Computed values

r2SCAN run on amorphous In-Ga-Zn oxide (In:Ga:Zn = 1:4:1), In atom (bonded to 6 O; 3.58 Å from the defect) at an O vacancy (charge 0; the missing O was bonded to 1 In and 2 Ga; nearest metals Ga at 1.3 Å, In at 1.9 Å, Ga at 2.0 Å, Zn at 3.3 Å and Ga at 3.4 Å) (remark: not checked against measurements; a learned potential made the glass; with the core hole its sign may differ) finished: In 1s binding energy shift in the initial-state approximation, relative to the In mean in the pristine film = -0.24 eV, initial-state In 1s core-level binding energy shift relative to the same atom in the defect-free structure = 0.02 eV
r2SCAN run on amorphous In-Zn mixed oxide with a molar In-to-Zn ratio of 1:1, In atom (bonded to 5 O; 3.87 Å from the defect) at an O vacancy with one H 2.3 Å away (charge -1; as H on metal; the missing O was bonded to 1 In and 3 Zn; the metals nearest to the vacant site are In at 1.5 Å, Zn at 1.7 Å, Zn at 1.9 Å, Zn at 2.4 Å and Zn at 3.4 Å) (remark: not checked against measurements; a learned potential made the glass; it may ionize in a larger cell; metals trap two of the electrons, and in HSE06 such forms are almost never as stable as charge +1; without the cell's charged background, about 0.2 eV higher per unit of positive charge; with the core hole its sign may differ) finished: In 1s binding energy shift in the initial-state approximation, relative to the In mean in the pristine film = -0.12 eV, initial-state In 1s core-level binding energy shift relative to the same atom in the defect-free structure = 0.12 eV
r2SCAN run on amorphous In-Zn mixed oxide with a molar In-to-Zn ratio of 1:2, In atom (with a share of the trapped electrons; neighbours O at 2.16, 2.21, 2.23 and 2.26 Å; nearest metal Zn at 2.63 Å; 2.59 Å from the defect) at interstitial H (charge -1; as a hydroxyl; nearest metals Zn at 2.4 Å, Zn at 2.4 Å, Zn at 2.4 Å, Zn at 2.4 Å and In at 2.5 Å) (remark: not checked against measurements; a learned potential made the glass; it may ionize in a larger cell; metals trap two of the electrons, and in HSE06 such forms are almost never as stable as charge +1; without the cell's charged background, about 0.2 eV higher per unit of positive charge; with the core hole its sign may differ) finished: In 1s binding energy shift in the initial-state approximation, relative to the In mean in the pristine film = 0.17 eV, initial-state In 1s core-level binding energy shift relative to the same atom in the defect-free structure = 0.15 eV
r2SCAN run on a-InGaZnO₄ (cooling rate 270 K/ps), In atom (with a share of the trapped electrons; neighbours O at 2.11, 2.11 and 2.19 Å; nearest metal Ga at 2.62 Å; 1.33 Å from the defect) at an O vacancy with one H 2.7 Å away (charge -1; as H on metal; the missing O was bonded to 1 In, 1 Ga and 1 Zn; the metals nearest to the vacant site are In at 1.3 Å, Ga at 1.6 Å, Zn at 2.7 Å, In at 3.1 Å and Ga at 3.4 Å) (remark: not checked against measurements; a learned potential made the glass; metals trap two of the electrons, and in HSE06 such forms are almost never as stable as charge +1; without the cell's charged background, about 0.2 eV higher per unit of positive charge; with the core hole its sign may differ) finished: In 1s binding energy shift in the initial-state approximation, relative to the In mean in the pristine film = 0.35 eV, initial-state In 1s core-level binding energy shift relative to the same atom in the defect-free structure = 0.60 eV
r2SCAN run on amorphous In-Ga mixed oxide with a molar In-to-Ga ratio of 3:1, In atom (bonded to 6 O; to 5 O without the defect; 2.49 Å from the defect) at two interstitial H from a split H2 (charge 0; as one H on metal and a hydroxyl; the metals nearest to either H are In at 1.9 Å, In at 2.4 Å, Ga at 2.4 Å, In at 2.5 Å and In at 2.9 Å) (remark: not checked against measurements; a learned potential made the glass; with the core hole its sign may differ) finished: In 1s binding energy shift in the initial-state approximation, relative to the In mean in the pristine film = -0.16 eV, initial-state In 1s core-level binding energy shift relative to the same atom in the defect-free structure = -0.13 eV
r2SCAN run on amorphous In-Ga mixed oxide with a molar In-to-Ga ratio of 2:1, In atom (bonded to 5 O; 3.62 Å from the defect) at an O vacancy (charge +2; the missing O was bonded to 2 In and 2 Ga; nearest metals Ga at 2.3 Å, Ga at 2.3 Å, In at 2.4 Å, In at 2.4 Å and In at 3.6 Å) (remark: not checked against measurements; a learned potential made the glass; without the cell's charged background, about 0.2 eV higher per unit of positive charge; with the core hole its sign may differ) finished: In 1s binding energy shift in the initial-state approximation, relative to the In mean in the pristine film = 0.17 eV, initial-state In 1s core-level binding energy shift relative to the same atom in the defect-free structure = 0.22 eV
r2SCAN run on amorphous In-Ga mixed oxide with a molar In-to-Ga ratio of 1:2, In atom (bonded to 5 O; 3.65 Å from the defect) at an O vacancy holding two H (charge 0; as two H on metals; the missing O was bonded to 1 In and 2 Ga; nearest metals Ga at 2.0 Å, Ga at 2.2 Å, In at 2.3 Å, Ga at 2.8 Å and Ga at 3.5 Å) (remark: not checked against measurements; a learned potential made the glass; with the core hole its sign may differ) finished: In 1s binding energy shift in the initial-state approximation, relative to the In mean in the pristine film = -0.16 eV, initial-state In 1s core-level binding energy shift relative to the same atom in the defect-free structure = 0.11 eV
r2SCAN run on amorphous In-Zn mixed oxide with a molar In-to-Zn ratio of 2:1, In atom (bonded to 6 O; to 5 O without the defect; 3.71 Å from the defect) at an O vacancy holding one H (charge -1; as H on metal; the missing O was bonded to 3 In; nearest metals In at 1.7 Å, In at 1.9 Å, In at 2.2 Å, In at 3.3 Å and In at 3.7 Å) (remark: not checked against measurements; a learned potential made the glass; it may ionize in a larger cell; metals trap two of the electrons, and in HSE06 such forms are almost never as stable as charge +1; without the cell's charged background, about 0.2 eV higher per unit of positive charge; with the core hole its sign may differ) finished: In 1s binding energy shift in the initial-state approximation, relative to the In mean in the pristine film = 0.21 eV, initial-state In 1s core-level binding energy shift relative to the same atom in the defect-free structure = 0.01 eV
r2SCAN run on amorphous In-Zn mixed oxide with a molar In-to-Zn ratio of 5:1, In atom (neighbours O at 2.12, 2.13, 2.14, 2.15, 2.18 and 2.29 Å; nearest metal Zn at 3.09 Å), defect-free, melt-quenched sample 4 (remark: not checked against measurements; a learned potential made the glass) finished: In 1s binding energy shift in the initial-state approximation, relative to the In mean in the pristine film = -0.50 eV
r2SCAN run on amorphous In-Zn mixed oxide with a molar In-to-Zn ratio of 1:3, In atom (bonded to 5 O; 3.27 Å from the defect) at an O vacancy (charge +2; the missing O was bonded to 1 In and 3 Zn; nearest metals Zn at 2.1 Å, Zn at 2.1 Å, In at 2.5 Å, Zn at 2.8 Å and In at 3.3 Å) (remark: not checked against measurements; a learned potential made the glass; without the cell's charged background, about 0.2 eV higher per unit of positive charge; with the core hole its sign may differ) finished: In 1s binding energy shift in the initial-state approximation, relative to the In mean in the pristine film = 0.08 eV, initial-state In 1s core-level binding energy shift relative to the same atom in the defect-free structure = -0.01 eV
r2SCAN run on amorphous In-Ga mixed oxide with a molar In-to-Ga ratio of 1:1, In atom (bonded to 5 O; 3.07 Å from the defect) (the lower in shift of 2 such) at interstitial H (charge -1; as H on metal; nearest metals Ga at 1.7 Å, Ga at 2.0 Å, In at 3.1 Å, In at 3.1 Å and In at 3.3 Å) (remark: not checked against measurements; a learned potential made the glass; usually not the lowest form at this charge; without the cell's charged background, about 0.2 eV higher per unit of positive charge; with the core hole its sign may differ) finished: In 1s binding energy shift in the initial-state approximation, relative to the In mean in the pristine film = -0.03 eV, initial-state In 1s core-level binding energy shift relative to the same atom in the defect-free structure = 0.08 eV
r2SCAN run on amorphous In-Ga-Zn oxide (In:Ga:Zn = 3:2:1), In atom (bonded to 6 O; 3.50 Å from the defect) at an O vacancy (charge 0; the missing O was bonded to 2 In and 2 Ga; nearest metals Ga at 1.7 Å, Ga at 1.8 Å, In at 2.0 Å, In at 2.4 Å and In at 3.5 Å) (remark: not checked against measurements; a learned potential made the glass; includes a lasting rearrangement of the glass; with the core hole its sign may differ) finished: In 1s binding energy shift in the initial-state approximation, relative to the In mean in the pristine film = -0.09 eV, initial-state In 1s core-level binding energy shift relative to the same atom in the defect-free structure = 0.29 eV